First-principles data

## SnInMg2 (space group Cmmm)
PBE results
density of electronic states g(E) within roughly 0.4 eV on either side of the Fermi level: 0.399 states/eV per atom
Hill-averaged shear modulus GH: 13.23 GPa
Young's modulus (Voigt–Reuss–Hill average): 35.95 GPa
highest phonon frequency at q = 0 for the cell used in the calculation: 199.2 1/cm
ΔH_mix relative to In3Sn (Cmmm) and Mg3Sn (Cmmm): -61.73 meV per atom

## vanadium(IV) selenide (space group P-3m1), 2D slab, 4 layers thick
PBE+D3(BJ) results
density of electronic states g(E) within roughly 0.2 eV on either side of the Fermi level: 0.624 states/eV per atom
spin polarisation in the vicinity of the Fermi level: -3.13 %
largest local spin magnetic moment μ_spin: 0.492 μ_B

## titanium monosilicide (space group Cmmm), (010) slab, 6.3 Å thick layer
PBE results
surface energy per unit area: 1.11 J/m²

## dilanthanum tricarbide (space group I-43d)
PBE results
lattice constant a: 8.822 Å
experiment: a = 8.818 Å (Pu2C3 type)